Calculated properties

rev-vdW-DF2 gives a Fe-on-Sn substitution (Fe_Sn) (next to 6 S) in ZrSnS₂Se₂ (No. 156) (1 in every 6 substituted) a cell length a of 3.724 Å, a c-axis lattice parameter of 23.42 Å, an average distance from the impurity site to the 6 nearest atoms of 2.326 Å and a per-atom volume change ΔV/V_0 of -3.268 %. DFT (PBE) predicts that the (111) surface of alpha′-Ag3In (Pm-3m) (7.3 Å film) has an average nearest-neighbor distance of 2.975 Å, a vertical distance between the film's topmost and bottommost nuclei of 5.254 Å and a minimum atomic pair distance r_min of 2.963 Å. DFT (PBEsol) predicts that a N-on-O substitution (N_O) (site 3 of 3) in WO₃ (No. 14) (dopant: N, 4.17%) has an average distance from the impurity site to the 2 nearest atoms of 1.934 Å. optB88-vdW predicts that In₂Ga₃AlP₆ (No. 6) has an electron effective mass m* of 0.11 m_0.